{"formula": "a-In-Ga-O (cation ratio In:Ga = 1:2)", "case": "O atom (bonded to 1 In and 2 Ga; 3.44 Å from the defect) at interstitial H (charge -1; as a hydroxyl; nearest metals Ga at 2.5 Å, Ga at 2.5 Å, Ga at 2.5 Å, Ga at 2.6 Å and In at 2.8 Å)", "xc": "DFT (r2SCAN)", "remark": "such values missed their lab check; a learned potential made the glass; metals trap two of the electrons, and in HSE06 such forms are almost never as stable as charge +1; includes a lasting rearrangement of the glass", "quadrupole coupling C_Q of ¹⁷O [MHz]": 4.99, "field-gradient asymmetry η": 0.54}
{"formula": "4H-SiC", "case": "aluminum-vacancy pair (Al_Si–V_Si), Si(h) and Si(k) sites, total magnetization 2 μ_B (q = -1) and 3 μ_B (q = -2)", "xc": "DFT (r2SCAN)", "remark": "the same atoms are lower as another defect; the spin is unsure; may be a broken-symmetry spin state; the pair isn't bound at some charges", "mass-weighted displacement ΔQ between the charge states (-1/-2) [amu^½ Å]": 0.59, "largest displacement of an atom between the charge states (-1/-2) [Å]": 0.05}
{"formula": "hexagonal La2O3", "sg": "P-3m1", "case": "Cr on La's site, net spin 3 μB at charge 0 and 4 μB at charge -1", "xc": "DD-r²SCAN + one-dimensional multiphonon theory with HSE06 coupling", "remark": "one vibration describes it poorly; the host also self-traps holes; from an extrapolated curve; other routes probably dominate; such values missed their lab check badly, and real capture can be far faster", "direct multiphonon capture cross-section at 300 K (hole capture at charge -1) [cm²]": 2.8e-24}
{"formula": "beta-Ga2O3", "sg": "C2/m", "case": "calcium-vacancy pair (Ca_Ga–V_Ga), Ga sites with 4 O ligands, mean bond length 1.84 Å, and 6 O ligands, mean bond length 2.00 Å, net spin moment 2 μB when the charge is 0 and 1 μB when it is -1", "xc": "DD-r²SCAN + one-dimensional multiphonon theory with HSE06 coupling", "remark": "the same atoms are lower as another defect; from an extrapolated curve; such values missed their lab check badly, and real capture can be far faster", "direct multiphonon capture cross-section at 300 K (electron capture at charge 0) [cm²]": 3.6e-22}
{"formula": "As2Se3", "sg": "C2/m", "case": "potassium atom occupying an arsenic lattice site, 4i site, CN = 3 (Se), mean d = 2.47 Å", "xc": "r²SCAN+rVV10 with HSE06 band edges", "remark": "a further charge may be stable; this method missed its lab check", "highest stable charge [e]": 0.00, "lowest stable charge [e]": -2}
{"formula": "amorphous In2O3", "case": "In atom (bonded to 5 O at 2.12 to 2.20 Å), defect-free, quenched sample 7", "xc": "LAK on r²SCAN geometries", "remark": "such values missed their lab check, which had only other elements; a learned potential made the glass", "quadrupole coupling C_Q of ¹¹⁵In [MHz]": 290}
{"formula": "Cl-terminated Si(111) (initially one Cl per surface Si) with 2.6 Cl atoms per nm² replaced by F", "case": "recoil ejection of F from the surface, T = 0 K, cell area A = 1.15 nm², E_recoil = 6.708 eV, outward and ⊥ surface, F bound to 1 surface Si, height −0.45 Å relative to the topmost atom, single trajectory", "xc": "r²SCAN molecular dynamics", "rise of the F (at 6.86 fs) [Å]": 0.53, "rise of the F (at 15.3 fs) [Å]": 1.06, "rise of the F (at 24.26 fs) [Å]": 1.50, "rise of the F (at 38.11 fs) [Å]": 2.03, "rise of the F (at 55.44 fs) [Å]": 2.56}
{"formula": "Al(CH3CH(CH2)CH3)3 adsorbed on Al/Sc-terminated Al3Sc(111) precovered with 2.0 acac per nm²", "case": "2.03 nm² cell, acac: acetylacetonate", "xc": "rev-vdW-DF2", "shortest bond from adsorbate Al to surface Al [Å]": 2.94, "shortest bond from adsorbate Al to surface Sc [Å]": 3.35, "longest Al-C bond length within the adsorbate [Å]": 2.05, "longest C-C bond length within the adsorbate [Å]": 1.56}
{"formula": "Ir", "sg": "Fm-3m", "case": "brittle cleavage along a (111) sheet of Y solutes occupying Ir lattice sites, 3.91 Y atoms/nm² (1 per 4 primitive surface cells), charge-neutral supercell, cleaved between atomic layers 2.22 Å apart", "xc": "r²SCAN+rVV10 on r²SCAN geometries", "remark": "not checked against measurements", "change in the rigid work of separation per Y atom (from the pure crystal's) [eV]": -0.72, "peak traction (in rigid separation, estimated at r2SCAN's peak opening) [GPa]": 38.9, "relative change in the peak traction (from the pure crystal's, estimated at r2SCAN's peak opening) [%]": -13.7}
{"formula": "ZnSe (F-43m) at a substitutional I doping level of 3.4×10²⁰ cm⁻³ (Se-site dopant fraction x = 1.56%)", "case": "neutral dopants in a periodic supercell, undoped r2SCAN lattice parameters, without SOC", "xc": "TASK on r²SCAN geometries", "remark": "not checked against measurements", "Fermi level above the conduction band edge [eV]": 0.763}
{"formula": "SiO2/Si0.5Ge0.5(001) stack (unstrained substrate)", "case": "Ge dangling bond (backed by two Si and one Ge) (charge 0; spin moment 1 μB; 0.9 Å into the Si0.5Ge0.5 from the interface; nearest its centre are Ge at 0.0 Å, Si at 2.4 Å and Si at 2.4 Å) in a stack", "xc": "PBEsol on HSE06 geometries", "remark": "atoms' shifts narrowly missed their lab check; one small model of the interface; the alloy is an ordered stand-in", "initial-state Ge 2p binding-energy shift caused by the defect (one atom 0.0 Å from the defect's centre) [eV]": 0.01, "initial-state Si 2p binding-energy shift caused by the defect (mean over 2 atoms 2.4 Å from the defect's centre) [eV]": 0.00, "initial-state Ge 2p binding-energy shift caused by the defect (one atom 2.5 Å from the defect's centre) [eV]": -0.01, "initial-state O 1s binding-energy shift caused by the defect (mean over 2 atoms 3.2 Å from the defect's centre) [eV]": 0.00, "initial-state O 1s binding-energy shift caused by the defect (one atom 3.3 Å from the defect's centre) [eV]": 0.01, "initial-state O 1s binding-energy shift caused by the defect (one atom 3.5 Å from the defect's centre) [eV]": -0.01}
{"formula": "surface reaction CH3CH2OH_ads → CH3CHOH_ads + H_ads on Ru(0001) with 5.9 × 10¹⁴ cm⁻² of preadsorbed Cl", "case": "simulation cell of 1.02 nm² in the surface plane", "xc": "r²SCAN+rVV10//rev-vdW-DF2", "remark": "the same calculation in rev-vdW-DF2 missed its lab check on clean surfaces' barriers; any barrier to entering the layer is left out", "energy of the transition state relative to the gas-phase reactant [eV]": -0.19}
{"formula": "near-interface N vacancy in Si3N4/GaN(1-100)", "case": "0.5 Å into GaN from interface 2, local environment 3 Ga + 1 Si", "xc": "hybrid DFT (HSE06)", "remark": "one site in one model", "net spin moment (charge state -2) [μB]": 1, "shortest distance across the vacancy, Si-Ga (charge state -2) [Å]": 2.40, "largest Hirshfeld spin of one atom, on Ga (charge state -2) [μB]": 0.30}
{"formula": "AlSb (F-43m) with O on 1.56% of the Sb sites (2.7×10²⁰ cm⁻³)", "case": "periodic array of neutral dopants, at the undoped r2SCAN+rVV10 lattice, site symmetry 3m, no spin-orbit coupling", "xc": "LAK on r²SCAN geometries", "remark": "not checked against measurements", "calculated mean energy of the lowest majority-spin impurity band in the gap (above the valence band edge) [eV]": 0.28, "calculated bottom of the lowest majority-spin impurity band in the gap (above the valence band edge) [eV]": 0.11, "calculated top of the lowest majority-spin impurity band in the gap (above the valence band edge) [eV]": 0.33, "filling of the lowest majority-spin impurity band in the gap [%]": 100, "share on O of the lowest majority-spin impurity band in the gap [%]": 6, "share on O's neighbors of the lowest majority-spin impurity band in the gap [%]": 26}
{"formula": "combined attack of H3PO4(aq) and H3O⁺(aq) that cleaves the Si–N bond in silicon nitride modeled as the cluster Si(NH2)F2-N(SiH3)2", "case": "explicit solvation by 3 extra waters, 1 molar etchant in preassociated form, associative channel, distinct from the lowest channel identified", "xc": "PBE0-D3(BJ)/SMD//B3LYP-D4", "remark": "this method missed its lab check; rough, as a constrained structure stands in for a saddle; ωB97M-V's Si-N barriers are far below those from measured etch rates", "Gibbs energy barrier at 25 °C (largest rise from the reactants or any minimum reached first) [kJ/mol]": 32.1}
{"formula": "HfO2/SiO2/Si(110)", "case": "Si dangling bond (backed by three Si, a centre of the Pb family) near the interface, 0.6 Å into the Si from interface 4, the lower (110) face of Si against SiO2, total charge 0, reaction: Si• + H2 → Si-H + H", "xc": "RPBE", "remark": "one path at one site in one model; the same calculation in HSE06 missed its lab check", "reaction energy from separated reactants to separated products [eV]": 1.28}
{"formula": "vapor-phase conversion of Zn(C2H5)2 and NH2 into Zn(C2H4)(C2H5) and NH3 by an abstraction mechanism", "xc": "r²SCAN-D4//ωB97X-D3(BJ)", "remark": "the same calculation in ωB97M-V missed its lab check on activation energies", "activation enthalpy at 298 K (from separated reactants, doublet path) [kJ/mol]": -46.3}
{"formula": "Zn2SnO4 (P4122) doped with Sb on 3.12% of the Zn sites (7.7×10²⁰ cm⁻³)", "case": "ordered array of neutral impurities, 4 nearest-neighbor O, pure host's r2SCAN lattice, local symmetry 2, spin-orbit coupling neglected", "xc": "TASK on r²SCAN geometries", "remark": "not checked against measurements", "calculated mean energy of the Sb s level in the gap (above the valence band edge) [eV]": 1.06, "calculated bottom of the Sb s level in the gap (above the valence band edge) [eV]": 0.88, "calculated top of the Sb s level in the gap (above the valence band edge) [eV]": 1.11, "filling of the Sb s level in the gap [%]": 100, "share on Sb of the Sb s level in the gap [%]": 28}
{"formula": "gas-phase reaction MoOF4 + Si(NH2)4 → Mo(NHSi(NH2)3)(OH)F4", "case": "second reactant: a molecular model of an amino group; surface modeled: silicon nitride", "xc": "PW6B95-D3(BJ)//ωB97X-D3(BJ)", "remark": "not checked against measurements; the new group bends back onto the metal, which a surface may not allow; a species has a lower, rearranged form", "reaction enthalpy at 298 K [kJ/mol]": 27.2}
{"formula": "reaction Zr(CH3CH(CH2)CH3)Cl3* → ZrCl3* + CH3CH(CH2)CH3* on Al-terminated D023-ZrAl3(110)", "xc": "rev-vdW-DF2", "remark": "this method puts whole depositions too far uphill", "reaction energy (each species adsorbed separately) [eV]": 0.39}
{"formula": "InGaZnO4 (R3m) with As on 11.1% of the Ga sites (1.4×10²¹ cm⁻³)", "case": "crystal with Ga and Zn in separate layers, periodic array of neutral dopants, at the undoped r2SCAN lattice, site symmetry m, no spin-orbit coupling", "xc": "DFT (r2SCAN)", "remark": "not checked against measurements; another form is close in energy, and other methods may prefer it", "calculated mean energy of the impurity band in the gap (above the valence band edge) [eV]": 1.18, "calculated bottom of the impurity band in the gap (above the valence band edge) [eV]": 0.78, "calculated top of the impurity band in the gap (above the valence band edge) [eV]": 1.28, "filling of the impurity band in the gap [%]": 100, "share on As of the impurity band in the gap [%]": 23, "share on As's neighbors of the impurity band in the gap [%]": 54}
{"formula": "fluorinated monoclinic HfO2(-111), with 18.3 F per nm²", "case": "band of the Hf-F stretch of F bonded to two Hf (mixed with the antisymmetric Hf-F stretch of F bonded to three Hf; the higher in wavenumber of 2 such; 9 modes per cell), lateral cell size 1.3 nm²", "xc": "rev-vdW-DF2", "remark": "such values missed their lab check in r2SCAN+rVV10", "harmonic wavenumber (intensity-weighted mean) [cm-1]": 530}
{"formula": "α-Al2O3", "case": "lanthanum-yttrium pair (La_Al–Y_Al), q = 0", "xc": "DFT (r2SCAN)", "Bader charge of O (one atom 1.4 Å from the defect's centre) [e]": -1.52, "Bader charge of O (one atom 1.8 Å from the defect's centre) [e]": -1.61, "Bader charge of O (one atom 2.1 Å from the defect's centre) [e]": -1.63, "Bader charge of O (one atom 2.5 Å from the defect's centre) [e]": -1.67, "Bader charge of O (one atom 2.7 Å from the defect's centre) [e]": -1.58, "Bader charge of O (one atom 2.8 Å from the defect's centre) [e]": -1.60}
{"formula": "amorphous Si2N2O terminated with 1.7 NH2, 3.4 OH and 3.4 NH groups per nm²", "case": "etch step (*NH)(*O)SiF2 + HF(g) + HF(g) → (*NH)SiF3 + *OH + HF(g) (HF breaking the Si-O back bond, with a second HF as the proton's relay; once the site has reacted with 1 HF), at the Si coordinated before reaction to two F (1.58, 1.60 Å), one O (1.62 Å) and one N (1.68 Å), the 1.62 Å bond breaking, 1.18 nm² cell", "xc": "rev-vdW-DF2//r²SCAN+rVV10", "remark": "r2SCAN+rVV10 missed its lab check on barriers; a higher saddle may lie on the way; its edge-sharing tetrahedra may be unusually reactive; one patch of a glass that a learned potential made; one site of one small amorphous model; the saddle covers only a later part of the step; the saddle covers only part of the step; the surface is metastable, as it has a lower form", "reverse barrier (from the adsorbed products) [eV]": 1.21}